We ran scalar-relativistic r²SCAN on a single gas-phase pair of neutral Zn and W atoms (lowest-lying state found, taken as positive with the positive pole at W) and found that its electric dipole moment μ(r = 0.35 Å) is -0.66 D, its electric dipole moment μ(r = 0.4 Å) is 1.54 D, its electric dipole moment μ(r = 0.45 Å) is 2.84 D, its electric dipole moment μ(r = 0.5 Å) is 3.26 D, its electric dipole moment μ(r = 0.6 Å) is 5.45 D and its electric dipole moment μ(r = 0.7 Å) is 3.59 D. We ran RPBE//r²SCAN+rVV10 on the reaction CH3* + H* → CH4(g) (recombinative desorption) at two neighbouring top atoms (Si-CH3 and Si-H) on otherwise H-passivated Si(111) surface (lateral cell size 1.15 nm²) (remark: not checked against measurements; a state with two lone dangling bonds may have a lower, spin-polarized form) and found that its energy of the separated products relative to the initial state is 1.71 eV, its reaction energy (to the adsorbed products, before desorption) is 1.77 eV and its energy change on desorption of the product molecule (adsorbed → gas) is -0.06 eV. When a Ga atom (bonded to 4 O; 3.45 Å from the defect) at interstitial H (charge +1; as a hydroxyl; nearest metals Ga at 2.4 Å, Zn at 2.4 Å, Zn at 2.6 Å, Zn at 2.9 Å and Zn at 3.2 Å) in non-crystalline InGaZnO₄ formed by cooling at 270 kelvin per picosecond is calculated with r2SCAN (remark: such values missed their lab check; a learned potential made the glass), the ⁷¹Ga C_Q is 16.2 MHz and the electric field gradient asymmetry parameter is 0.31. We ran binary-encounter-Bethe (BEB) theory on Hartree-Fock orbitals with an ωB97M-V threshold on gaseous GaBr (name: gallium monobromide) (remark: not checked against measurements) and found that its total electron ionization (EI) cross-section maximum is 7.54 Å² and its electron kinetic energy at the ionisation cross-section peak (E_peak) is 60 eV.